formula  symmetry  functional  density of states at the Fermi level with spin-orbit coupling [per eV per atom]
Pt9Al2Sb  P4/mmm  r2SCAN meta-GGA  0.43
Ba₃Pt₈Au  R3m  r2SCAN meta-GGA  0.68
BaAt3  P21/m  r²SCAN+rVV10  0.14
Ca₈Mg₂Au  C2/m  r2SCAN meta-GGA  1.06